Simulation summary

near-interfacial O_i defect in an a-Al₂O₃/a-InGaZnO₄ stack, 3.0 Å inside amorphous InGaZnO₄ from interface 2, coordinated by 1 In, 1 O and 1 Zn in the 0 charge state and by 1 Al, 2 In and 1 Zn in the -2 state by HSE06 hybrid DFT (remark: one site in one model; a metastable level; includes a wider rearrangement of the stack; not converged with the cell's size; its depth differs with its charge; this method missed its lab check) -> E_t − E_v (-1/-2), a-InGaZnO₄ 1.09 eV, depth of the (-1/-2) defect level below the conduction band edge of amorphous InGaZnO₄ 1.54 eV, E_t − E_v (-1/-2), a-Al₂O₃ 0.99 eV, depth of the (-1/-2) defect level below the conduction band edge of amorphous Al₂O₃ 4.45 eV
(2×1) Si(001) with H termination everywhere else, band of the Si-Cl stretch of Cl bonded to Si (one mode per cell) at the reacting site after the step BCl3(g) → BCl2* + Cl* (at the two atoms of one dimer (bare Si and bare Si)), 2.4 nm² per periodic cell by r²SCAN+rVV10 (remark: the product may have lower forms) -> ω_harm 524 cm-1
Cl-adsorbed Ir(100) (θ = 10.2 Cl/nm², initially adsorbate-free surface), 1.18 nm² slab cell by r²SCAN+rVV10 -> mean Bader charge before modification of surface Ir bonded to 1 Cl of the added atoms -0.06 e, average Bader charge on surface Ir atoms with 1 added Cl, after surface modification 0.19 e, average initial length of the Ir–Ir back bonds left unbroken by the modification, for surface Ir atoms that bond to 1 added Cl 2.673 Å, d_bb(Ir–Ir), mean over intact back bonds, after modification, surface Ir bonded to 1 added Cl 2.677 Å
Al1 N1, Cr_Al, charge 0, spin 3/2, about Cs symmetry, nucleus: N with 3 Al at 1.89 Å and 1 Cr at 1.97 Å, 1.97 Å from the atom with the most spin by HSE06 hybrid DFT -> p-orbital spin population in the atom's PAW sphere -0.014 electrons
a free-standing (001) film of 10 cation layers cut from rutile (P42/mnm) TiO2, 2×2 cell, with 4 HF taken up on each face per 84 Å² cell by r²SCAN+rVV10 (remark: not checked against measurements; sensitive to the arrangement of H; the k-mesh can miss a band edge) -> EA (bulk band edge, mean of both faces) 5.30 eV
a-SiO₂ with 1.4 free OH/nm², reaction Si* + NbCl5(g) → [1 Nb in Si's place, with 1 Cl adsorbed]* + SiCl4(g) at a top Si atom (originally bonded to 4 O), 1.45 nm² slab cell by RPBE//r²SCAN+rVV10 (remark: not checked against measurements; a state may be metastable; one patch of a glass that a learned potential made; the site is in a strained three-membered ring; the surface is metastable, as it has a lower form) -> ΔE_rxn of the conversion 0.11 eV
association complex formed by NbH₃Cl₂ and AlH₃ in the gas phase before they exchange ligands to yield NbH₄Cl and AlH₂Cl, singlet spin state by ωB97X-D3(BJ) -> entropy relative to the separated reactants at 298 K and 1 bar -150.0 J/(mol K), internuclear distance R(Nb–Al) of the additional bond between the two reactant fragments 2.79 Å, bond order (Mayer) of the additional Nb···Al bonding interaction between the reactants 0.52, internuclear distance R(H–Al) of the additional bond between the two reactant fragments 1.71 Å, bond order (Mayer) of the additional H···Al bonding interaction between the reactants 0.43, Hirshfeld partial charge summed over the first reactant's atoms 0.06 e
SiH₂(CH₃)₂(ads) → SiH(CH₃)₂(ads) + H(ads) on the W(110) surface by harmonic transition-state theory on rev-vdW-DF2 (remark: this method missed its lab check on barriers; it probably has a faster way to split) -> log10 k_f(200 °C) in s⁻¹ 12.7, log10 k_f(300 °C) in s⁻¹ 12.7, log10 k_f(400 °C) in s⁻¹ 12.7, lg(k_rev/s⁻¹) at 300 °C, site-normalised, unit coverages 10.7, log10 of the reaction probability per incident gas molecule at 300 °C 0.0
amorphous In-Ga-Zn oxide (In:Ga:Zn = 10:1:1), 10 non-hydroxyl O atoms (those within 4 Å of the defect) at interstitial H (charge +1; as a hydroxyl; nearest metals In at 2.8 Å, Zn at 2.8 Å, In at 2.9 Å, Ga at 3.4 Å and In at 3.7 Å) by r2SCAN meta-GGA (remark: not checked against measurements; a learned potential made the glass; includes a lasting rearrangement of the glass; without the cell's charged background, about 0.2 eV higher per unit of positive charge) -> average initial-state O 1s BE shift vs. the same atoms in the defect-free cell 0.03 eV
reaction TiCl4(g) + 11/6 (CH3)2NNH2(g) → TiN(s) + 11/6 CH3NCH2(g) + 1/6 N2(g) + 4 HCl(g) + 1/2 NH3(g) by rev-vdW-DF2 (remark: this method missed its lab check, putting depositions too far uphill) -> electronic contribution to the reaction energy 1.58 eV, reaction Gibbs energy at 200 °C with all gaseous species at partial pressures of 1 bar -1.43 eV, reaction Gibbs energy at 300 °C with all gaseous species at partial pressures of 1 bar -1.93 eV, reaction Gibbs energy at 400 °C with all gaseous species at partial pressures of 1 bar -2.45 eV
Hf1 O2 (space group No. 29), Hᵢ-Ti_Hf pair, most stable configuration of each charge state by HSE06 hybrid DFT (remark: the supercell may bias an open shell's anisotropy; not checked against measurements) -> (0/-2) charge transition level above the VBM at -1.5% hydrostatic volume change 4.363 eV, (0/-2) charge transition level above the VBM at +1.5% hydrostatic volume change 4.295 eV, CTL (0/-2) referenced to the valence band edge, -2% in-plane biaxial strain on (001) 4.329 eV, CTL (0/-2) referenced to the valence band edge, +2% in-plane biaxial strain on (001) 4.291 eV, defect level E(0/-2) − E_v, uniaxially stressed along [100] to -1% strain 4.301 eV, defect level E(0/-2) − E_v, uniaxially stressed along [100] to +1% strain 4.347 eV
intermediate 2 of the SiF₃-N(SiH₃)₂ + HF reaction (Si–N cleavage, aqueous, silicon nitride cluster model), 2 further explicit waters, etchant at 1 mol/L, associative path; at this point: adduct by ωB97M-V/SMD//B3LYP-D4 -> Si-N WBO (bond to leaving group) 0.47, IAO partial charge of the central Si 2.05 e, net atomic charge of the leaving N from IAO population analysis -1.12 e
Co diffusion in bulk fcc Rh by RPBE (remark: the same calculation in r2SCAN missed its lab check) -> diffusion activation energy Q, including any defect formation 3.21 eV
Si₀.₅Ge₀.₅(100)(2×1) surface with one chlorine atom bonded to each end of every dimer, F atom (in FN; bonded to N) of reacted NF3 (split into FN (on Ge and Si), F (on Si) and F (on Ge)), at a coverage of 0.82/nm² by HSE06 ΔSCF on r²SCAN+rVV10 geometries (remark: one random arrangement of the alloy; other products may be lower; less sure, as electrons probably drifted into a level that the hole pulls down) -> F 1s core-level binding energy (CLBE, from the surface's pre-adsorption vacuum level, aligned to one measured peak) 691.04 eV
amorphous multicomponent oxide with In, Ga and Zn cations in a mole ratio of 5:1:3, In atom (bonded to 5 O; to 6 O without the defect; 2.74 Å from the defect) at an O vacancy (charge +2; the missing O was bonded to 2 In and 2 Zn; nearest metals Zn at 2.4 Å, In at 2.6 Å, Zn at 2.6 Å, In at 2.7 Å and In at 3.3 Å) by HSE06 on r²SCAN geometries (remark: such values missed their lab check, which had only other elements; a learned potential made the glass; includes a lasting rearrangement of the glass) -> ¹¹⁵In nuclear quadrupole coupling constant (C_Q) -326 MHz
amorphous InGaO_x (In/Ga = 1/5), O atom (neighbours Ga at 1.87 Å (which has 4 O), Ga at 1.90 Å (4 O), Ga at 2.03 Å (4 O); 2.38 Å from the defect) at an O vacancy (charge 0; the missing O was bonded to 1 In and 2 Ga; nearest metals Ga at 1.4 Å, In at 1.7 Å, Ga at 2.6 Å, Ga at 3.5 Å and Ga at 3.5 Å) by r²SCAN with a full core hole (remark: such values missed their lab check; a learned potential made the glass; includes a lasting rearrangement of the glass) -> O K-edge XANES onset shift (same atom, with defect minus without) 0.07 eV, E_centroid(with defect) − E_centroid(without defect) for the same atom's O K-edge absorption 0.10 eV
amorphous multicomponent oxide with In, Ga and Zn cations in a mole ratio of 2:3:1, Ga atom (bonded to 4 O at 1.78 to 1.87 Å), defect-free, melt-quenched sample 4 by HSE06 on r²SCAN geometries (remark: such values missed their lab check; a learned potential made the glass) -> ⁷¹Ga quadrupole coupling C_Q (eQV_zz/h) -16.3 MHz
Ge(100)-(2×1), with one H on each dimer atom, etch step (*Ge)2(*GeH)GeCl + Cl(g) → (*Ge)2GeCl2 + *GeH• (Cl• breaking the Ge-Ge dimer bond), 1.28 nm² cell by RPBE//r²SCAN+rVV10 (remark: r2SCAN+rVV10 missed its lab check on barriers; a barrierless path may exist; a lower path may exist; its electronic state is in doubt; semilocal DFT tends to lower or remove radicals' barriers; the etchant has already bound at the start; the saddle may be that of another motion; without the halogen atom's spin-orbit coupling) -> E_TS − E_separated reactants -1.14 eV
aqueous scission of the hafnium–oxygen bond in HfF₃-OHf(OH)₃ (a molecular model for HfO₂) by HF in the presence of H₃O⁺, route starting with metal binding of the new group, in 1 M pre-associated etchant with 3 extra explicit solvent waters by ωB97M-V/SMD//B3LYP-D4 (remark: this method missed its lab check; the metal has fewer neighbors than in many solids, so may react far more easily than its film; the metal may hold too few waters; ωB97M-V's barriers on metals are below measured ones; forms with a further bridge, which can be much lower, were left out) -> gas-phase electronic contribution to ΔG‡ at 25 °C 103.8 kJ/mol, implicit solvation contribution to the free energy barrier at 25 °C -56.3 kJ/mol, ΔZPE‡ at 25 °C -2.7 kJ/mol, thermal enthalpy contribution to the Gibbs free energy of activation at 25 °C 0.3 kJ/mol, activation entropy term −TΔS‡ at 25 °C -0.8 kJ/mol
Al(C₂H₅)₃F* + ZrF₃* → Al(C₂H₅)₂F* + Zr(C₂H₅)F₃* on the Al-terminated (110) surface of D0₂₃ ZrAl₃ by RPBE//rev-vdW-DF2 (remark: the path's real top is probably higher; only an estimate, as no saddle converged) -> reaction barrier referenced to the separately adsorbed reactants 0.35 eV
rutile SnO₂ (space group No. 136), Pd_Sn, net charge +1, spin state S = 1/2, defect symmetry ~C2v by HSE06 hybrid DFT -> total net spin on oxygen atoms 0.87 electrons, total net spin on palladium atoms 0.14 electrons, total net spin on tin atoms -0.01 electrons
diamond(100)-(2×1), with one H on each dimer atom, after replacing 4.0 H per nm² by Br, removal of one surface atom as CBr4(g), 1.01 nm² slab cell by HSE06//r²SCAN+rVV10 (remark: not checked against measurements; an upper bound) -> lowest removal energy found among the sites, with any ligands supplied by the surface 12.00 eV
As1 Ga1 (space group No. 216), Zn on Ga's site at the perfect screw dislocation, Burgers vector 1/2⟨110⟩, line along ⟨110⟩, core structure: glide set, reconstructed with a double period, one defect per 16.0 Å of line by r2SCAN meta-GGA (remark: this method missed its lab check in Si) -> defect–dislocation interaction energy at defect charge q = -1, with attraction counted as positive 0.22 eV
amorphous In-Ga-Zn oxide (In:Ga:Zn = 2:1:3), O atom (bonded to 2 In and 1 Zn; 2.86 Å from the defect) at interstitial H (charge -1; as H on metal; nearest metals In at 1.9 Å, In at 2.0 Å, In at 3.0 Å, Zn at 3.5 Å and Zn at 3.6 Å) by r2SCAN meta-GGA (remark: such values missed their lab check; a learned potential made the glass; usually not the lowest form at this charge; includes a lasting rearrangement of the glass) -> ¹⁷O QCC (C_Q) 4.46 MHz, electric field gradient asymmetry parameter 0.56